Computed values

orthorhombic GaCuTeS(011) slab (I212121, #24)
functional: r2SCAN
γ_surf: 0.39 J/m²

orthorhombic GaRhHf(110) slab (Pnma, #62)
functional: r2SCAN
γ_surf: 1.77 J/m²

BeGeN2 (C222), (310) surface
functional: r2SCAN
γ_surf: 2.53 J/m²

MnSiO3 clinopyroxene(120) slab
functional: r2SCAN+U
γ_surf: 1.02 J/m²